Computed values

Within r2SCAN+rVV10+SOC, Si4H8N2S2 in C2/c, No. 15 is found to have a direction-averaged hole mass m_h (harmonic mean) of 4.159 mₑ. Sc2In3YN6 in P3m1 was studied in N12 (remark: doubtful), where its direction-averaged hole mass m_h (harmonic mean) equals 0.462 mₑ. Within GLLB-SC, InVO4 (indium vanadate) in I41/a, No. 88 (under +3% shear between [100] and [001]) (remark: doubtful) is found to have a direction-averaged hole mass m_h (harmonic mean) of 2.190 mₑ. Rb4BeAsP in Cm, No. 8 was studied in MS1 (remark: doubtful), where its direction-averaged hole mass m_h (harmonic mean) equals 2.089 mₑ. Al3NO7 in R3m, No. 160 was studied in DFT (LDA) (remark: doubtful), where its direction-averaged hole mass m_h (harmonic mean) equals 3.102 mₑ. Within r2SCAN+D3(BJ), HSbS2 in C2/m, No. 12 (remark: doubtful) is found to have a direction-averaged hole mass m_h (harmonic mean) of 0.763 mₑ. Within DFT (PBEsol), MgZnGa4O8 in Amm2, No. 38 is found to have a direction-averaged hole mass m_h (harmonic mean) of 1.860 mₑ and a median energy of optical transitions of 8.979 eV. Within r2SCAN+SOC, LaTaO4 (lanthanum tantalate) in Pbca, No. 61 (under biaxial strain of -1.2% in the (001) plane) is found to have a direction-averaged hole mass m_h (harmonic mean) of 0.899 mₑ, an energy relative to the unstrained structure of 4.163 meV/atom and a half-trace of the in-plane stress tensor (compression negative) of -4.166 GPa. Within DFT (PBEsol), Cs2WO3 in P-62c, No. 190 (remark: doubtful) is found to have a direction-averaged hole mass m_h (harmonic mean) of 1.820 mₑ. Within PBEsol+D3(BJ), Al4GaNP4 in Imm2 (+2% uniaxial strain along [001], other dimensions held) is found to have a direction-averaged hole mass m_h (harmonic mean) of 0.432 mₑ. Hg2Al3GaTe8 in C2, No. 5 was studied in DFT (r2SCAN), where its direction-averaged hole mass m_h (harmonic mean) equals 0.295 mₑ. Within DFT (PBEsol), TaVO5 in Pmc21, No. 26 (remark: doubtful) is found to have a direction-averaged hole mass m_h (harmonic mean) of 6.266 mₑ.